Calculated properties

formula & space group & method & remark & orientationally averaged effective hole mass (harmonic average) [mₑ] \\
\hline
LaScSi2O7 & C2 & DFT-PBE & doubtful & 2.071 \\